Calculated properties

Within DD-RSH-CAM, a H atom occupying a Te lattice site in ordered Mg0.75Cd0.25Te (space group P-43m) (ordered phase of the alloy) is found to have a nearest-neighbor H-Mg distance (charge state +1) of 1.91 Å, a displacement of H from the lattice site in charge state +1 of 1.04 Å, a nearest-neighbor H-Mg distance (charge state -1) of 1.85 Å and a displacement of H from the lattice site in charge state -1 of 1.59 Å.